PET-OMat-S (machine-learned potential) run on SnPb [Fm-3m] finished: formation energy = 0.14 eV per atom
PBEsol run on cobalt monosilicide (CoSi) [Fm-3m] finished: formation energy = 0.05 eV per atom [measured: CoSi (P213): formation enthalpy = -100.4 kJ/mol (298 K)]
PBE run on Mn2FeNi [P4/mmm] finished: formation energy = 0.06 eV per atom
LDA run on CoNiSi4 [R-3m] (remark: doubtful: it includes the strain energy of another functional's geometry) finished: formation energy = -0.54 eV per atom
LDA run on GeSiO4 [Cmmm] finished: formation energy = -2.61 eV per atom
r2SCAN run on HfZr2GeO8 [Amm2] finished: formation energy = -3.12 eV per atom
SevenNet-l3i5 (machine-learned potential) run on Pb6SiO8 [P63mc] finished: formation energy = -1.47 eV per atom
r2SCAN run on Ta4BC [P4/nbm] finished: formation energy = -0.39 eV per atom